DFT results

crystal, space group, theory, result
RaSn(BO3)2, R-3, r2SCAN shifted to the HSE06 gap, static refractive index n(0) 1.72; electronic contribution to the dielectric constant 2.95; refractive index at a wavelength of 589 nm 1.73; birefringence in the long-wavelength limit 0.057; birefringence (λ = 589 nm) 0.061; constringence 61
Li3CePu2Se6, C2/m, r2SCAN shifted to the HSE06 gap, static refractive index n(0) 2.33; electronic contribution to the dielectric constant 5.41; refractive index at a wavelength of 589 nm 2.44; birefringence in the long-wavelength limit 0.159; birefringence (λ = 589 nm) 0.203; direct absorption edge (α = 1 μm⁻¹) 2.49 eV
Cs2TeO2F4, C2/m, r2SCAN shifted to the HSE06 gap, static refractive index n(0) 1.59; electronic contribution to the dielectric constant 2.51; refractive index at a wavelength of 589 nm 1.60; birefringence in the long-wavelength limit 0.095; birefringence (λ = 589 nm) 0.101; constringence 59
C5H11Cl2O3V, P-1, r2SCAN+rVV10 shifted to the HSE06 gap, static refractive index n(0) 1.79; electronic contribution to the dielectric constant 3.22; refractive index at a wavelength of 589 nm 1.85; birefringence in the long-wavelength limit 0.104; birefringence (λ = 589 nm) 0.132; constringence 20
Al10Si2O19, Pm, r2SCAN shifted to the HSE06 gap, static refractive index n(0) 1.60; electronic contribution to the dielectric constant 2.56; refractive index at a wavelength of 589 nm 1.61; birefringence in the long-wavelength limit 0.014; birefringence (λ = 589 nm) 0.014; constringence 77
Sr3GeH2, Cmcm, r2SCAN+rVV10 shifted to the HSE06 gap, static refractive index n(0) 3.27; electronic contribution to the dielectric constant 10.7; refractive index at a wavelength of 589 nm 3.33; birefringence in the long-wavelength limit 0.210; birefringence (λ = 589 nm) 1.759; direct absorption edge (α = 1 μm⁻¹) 0.90 eV
Ba2SrBi2, Cmc21, r2SCAN shifted to the HSE06 gap with spin–orbit coupling, static refractive index n(0) 3.03; electronic contribution to the dielectric constant 9.18; refractive index at a wavelength of 589 nm 3.76; birefringence in the long-wavelength limit 0.018; birefringence (λ = 589 nm) 0.444; direct absorption edge (α = 1 μm⁻¹) 1.09 eV
Ba3U2VS9, P-3m1, r2SCAN+rVV10 shifted to the HSE06 gap, static refractive index n(0) 2.92; electronic contribution to the dielectric constant 8.52; refractive index at a wavelength of 589 nm 2.46; birefringence in the long-wavelength limit 0.055; birefringence (λ = 589 nm) 0.436; direct absorption edge (α = 1 μm⁻¹) 1.48 eV
Tl3(SeO4)F, P-43m, r2SCAN shifted to the HSE06 gap, static refractive index n(0) 1.97; electronic contribution to the dielectric constant 3.88; refractive index at a wavelength of 589 nm 2.04; constringence 19; direct absorption edge (α = 1 μm⁻¹) 4.06 eV; calculated offset of the absorption onset above the band gap 0.54 eV
Nd2(XeF2)5(AsF6)6, C2/m, r2SCAN+rVV10 shifted to the HSE06 gap, static refractive index n(0) 1.50; electronic contribution to the dielectric constant 2.25; refractive index at a wavelength of 589 nm 1.51; birefringence in the long-wavelength limit 0.167; birefringence (λ = 589 nm) 0.180; constringence 52
La2NiSnO6, R-3, r2SCAN+U shifted to the HSE06 gap, static refractive index n(0) 2.07; electronic contribution to the dielectric constant 4.29; refractive index at a wavelength of 589 nm 2.11; birefringence in the long-wavelength limit 0.073; birefringence (λ = 589 nm) 0.077; constringence 37
BaGeF6, R-3m, r2SCAN shifted to the HSE06 gap, static refractive index n(0) 1.49; electronic contribution to the dielectric constant 2.21; refractive index at a wavelength of 589 nm 1.49; birefringence in the long-wavelength limit 0.018; birefringence (λ = 589 nm) 0.018; constringence 110